Computed values

formula  symmetry  case  method  remark  ΔEf [eV per atom]  expt.
Si2CGe  R3m, No. 160  -  PBE  -  0.37  -
Ba2MgInSiGe  Cm, No. 8  -  revPBE+D3(BJ)  doubtful: it includes the strain energy of another functional's geometry  -0.38  -
MgLiBi  F-43m, No. 216  -  BLYP  doubtful: it includes the strain energy of another functional's geometry  -0.28  -
tetragonal zircon bismuth vanadate  I4_1/amd, No. 141  -  PBEsol  -  -2.05  -
vanadium nitride  F-43m, No. 216  -  r2SCAN+rVV10  doubtful: it includes the strain energy of another functional's geometry  -1.05  VN (face centred cubic, Fm-3m): formation enthalpy = -218 kJ/mol
antiperovskite Sm3InN  -  -  r2SCAN  -  -0.97  -
NbWO4  I-4m2, No. 119  -  PBE  -  -2.16  -
rock-salt sodium bromide  -  -  PBEsol  -  -1.67  formation enthalpy = -361 kJ/mol (cubic, 298 K)
Lu2AlGaO6  Cm  -  PBEsol  -  -2.95  -
Ga3AsP2  Cc  -  WC  doubtful: it includes the strain energy of another functional's geometry  -0.36  -
ordered Ga0.5Al0.5As  Pmc2_1, No. 26  -  r2SCAN+D3(BJ)  doubtful: it includes the strain energy of another functional's geometry  -0.51  -
TaNiSi  F-43m, No. 216  -  SevenNet-l3i5 (machine-learned potential)  -  -0.44  -
SnSiGeO6  P1  -  r2SCAN  -  -2.07  -
HfZrSn2Si4O16  P-4m2  -  PBEsol  doubtful: it includes the strain energy of another functional's geometry  -2.67  -
dinickel boride  I4/mcm, No. 140  -  PBE+rVV10L  doubtful: it includes the strain energy of another functional's geometry  -0.30  formation enthalpy = -63.8 kJ/mol (tetragonal, 298 K)
ordered AsSbSe1.5Te1.5  Cm, No. 8  -  PBE+D3(BJ)  -  -0.09  -
ordered Mg0.5Zn0.5Cl2  C2/m, No. 12  ultrathin sheet, 1L  PET-MAD-S 1.6 (machine-learned potential)  doubtful: it includes the strain energy of another functional's geometry  -1.75  -
Hf3Zr3N6SO2  Cm, No. 8  -  PBEsol  -  -2.06  -
AgSb2AlSe5  P3m1, No. 156  ultrathin sheet, 1L  PET-OMAD-S (machine-learned potential)  doubtful: it includes the strain energy of another functional's geometry  -0.31  -
Ti4CN3  C2/m  -  r2SCAN  doubtful: it includes the strain energy of another functional's geometry  -1.77  -
Ti4AlSi3  I4/mmm, No. 139  -  MACE-MPA-0 (machine-learned potential)  -  -0.53  -
MoSeTe  Pmn21  sheet, 1 layer  LDA  doubtful: it includes the strain energy of another functional's geometry  -0.39  -
CoAg3  Pm-3m, No. 221  -  r2SCAN+rVV10  doubtful: it includes the strain energy of another functional's geometry  0.27  -
Sn3S2Se4  Cm, No. 8  ultrathin sheet, 1L  LDA  -  -0.32  -